Computed values

Task: estimate the r2SCAN+rVV10 result for trigonal Cs2LiRuCl6 (P-3m1).
Answer: shortest Ru–Cl bond length 2.38 Å, shortest Li–Cl bond length 2.51 Å and shortest Cs–Cl bond length 3.56 Å

Task: estimate the r²SCAN result for monoclinic AuSn (P21/m).
Answer: free-carrier plasma energy without interband screening 8.50 eV, lowest of the three principal unscreened plasma energies 7.95 eV, lowest plasmon energy 10.53 eV, localised surface plasmon Q factor (−ε1/ε2) for 633 nm light 1.4, solar-weighted absorptance of an optically thick sample 18 % and light transmittance τv of a 10 nm layer 19 %

Q: What does r²SCAN give for cubic TaNb2Ru (F-43m)?
A: The shear modulus G is 92.1 GPa, the E is 243 GPa, the Poisson's ratio ν is 0.32, the mass density is 11.7 g/cm³, the K is 225 GPa and the Ranganathan–Ostoja-Starzewski anisotropy index is 0.36.

Q: What does r²SCAN give for the 193Ir Mössbauer spectrum of tetragonal MnNiIr2 (I-4m2)?
A: The mean isomer shift δ with respect to metallic iridium is 0.69 mm/s.

Q: What does r²SCAN give for tetragonal Y2CuIn (P4/mmm)?
A: The yttrium 4d occupation number per atom is 2.1, the mean energy of the filled yttrium 4d states measured from the Fermi level is -1.99 eV, the copper 3d occupation number per atom is 9.7, the mean energy of the filled copper 3d states measured from the Fermi level is -3.16 eV, the indium 5s occupation number per atom is 1.2 and the mean energy of the filled indium 5s states measured from the Fermi level is -5.80 eV.

Q: What does r2SCAN+U give for monoclinic VHP2O7 (P21)?
A: The volume per atom is 11.8 Å³ per atom.

Q: What does r²SCAN give for spinel cadmium selenochromite?
A: The mean Cd Bader volume is 21.8 Å^3, the mean Cr Bader volume is 11.0 Å^3 and the mean Se Bader volume is 28.6 Å^3.

Task: estimate the r²SCAN result for orthorhombic Ti3Nb3Ge4 (Amm2).
Answer: real dielectric function ε1(633 nm) 4.0 and imaginary part of the dielectric function at 633 nm 19

Task: estimate the r²SCAN result for Ba3LaO4 (C2/m).
Answer: interband ε2 at 3 eV 0.26 and interband ε2 at 5 eV 1.5

Task: estimate the r²SCAN result for the 189Os Mössbauer spectrum of orthorhombic YThOsGa (Amm2).
Answer: Os Mössbauer isomer shift with respect to the ¹⁸⁹Ir source -1.57 mm/s

Task: estimate the r2SCAN+rVV10 result for monoclinic Rb2CaPaSe4 (P2/m).
Answer: distance to the convex hull 0.0 meV per atom, cohesive energy Ec 4.51 eV/atom, mass density 5.00 g/cm³ and formation enthalpy with spin-orbit coupling -1.812 eV/atom

Task: estimate the r²SCAN result for cubic BaCa3Pd (Pm-3m).
Answer: volume per atom 39.1 Å³ per atom

Q: What does r²SCAN give for monoclinic CeZrTaN3 (P21/m)?
A: The cerium 5d density of states at the Fermi energy per eV per cerium atom is 0.14, the cerium 4f density of states at the Fermi energy per eV per cerium atom is 0.87, the zirconium 4d density of states at the Fermi energy per eV per zirconium atom is 0.24, the tantalum 5d density of states at the Fermi energy per eV per tantalum atom is 0.45 and the nitrogen 2p density of states at the Fermi energy per eV per nitrogen atom is 0.038.

Q: What does r2SCAN+rVV10 give for triclinic C16H16N2O2 (P-1)?
A: The shortest C–H bond length is 1.08 Å, the shortest C–N bond length is 1.29 Å, the shortest C–O bond length is 1.35 Å and the C–C nearest-neighbor distance is 1.38 Å.

Task: estimate the r²SCAN result for hexagonal Zr3NiIrPtAl3 (P-6).
Answer: mean Zr Bader volume 13.6 Å^3, mean Ni Bader volume 25.0 Å^3, mean Ir Bader volume 28.8 Å^3, mean Pt Bader volume 28.6 Å^3 and mean Al Bader volume 9.9 Å^3

Q: What does r2SCAN+SOC give for triclinic C17H10N2O4 (P-1)?
A: The spin splitting of the valence band is 0.00 meV, the valence-band spin-splitting coefficient α is 0.00 eV Å, the spin-orbit-induced spin splitting in the conduction band is 0.00 meV and the spin-splitting strength α in the conduction band is 0.00 eV Å.